First-principles data

According to DFT-r2SCAN, TiNi (Immm, #71) has a density of states within about 0.4 eV of the Fermi energy of 0.955 states/eV per atom.